With r2SCAN+rVV10, we obtain for the reaction O-Pd(acac)* + N2H4 → O-Pd(NHNH2)* + Hacac (co-reactant's ligand exchange; following O-H* + Pd(acac)2 → O-Pd(acac)* + Hacac; the grafted Pd is bonded to one O and one OH of the surface) on α-cristobalite SiO2(101) at a hydroxyl coverage of 4.9 nm⁻² (one OH per silanol Si) (1.63 nm² supercell) a Hirshfeld partial charge of the reacting N at the TS of -0.19 e, a Hirshfeld partial charge of the reacting H at the TS of 0.12 e, a highest occupied level of the slab relative to the vacuum level after the reaction and removal of any gaseous product of -5.42 eV, a slab LUMO energy relative to vacuum after the reaction step (any gaseous product removed) of -4.13 eV and a Δμ⊥ per cell after the step vs. the surface before it (positive outward, any gas product removed) of -0.38 e Å.